Calculated properties

At the r²SCAN level, V<sub>As</sub><sup>0</sup> (next to 4 Sc and 2 Th) in thorium scandium arsenide (ThSc<sub>3</sub>As<sub>4</sub>) (space group Pm-3m, No. 221) (periodic cell with 32 atoms) shows a mean outward shift of the defect site's first shell of neighbours of 0.053 Å and a largest shift of a host atom of 0.129 Å.
According to GGA-PBEsol, a (100) slab of Lu-Pd-In compound Lu<sub>2</sub>Pd<sub>2</sub>In (space group P4/mbm, No. 127) (11.3 Å thick film) has a mean distance to the nearest neighbour of 2.795 Å, a distance between the film's outermost nuclei of 9.850 Å and a shortest distance between two atoms of 2.728 Å.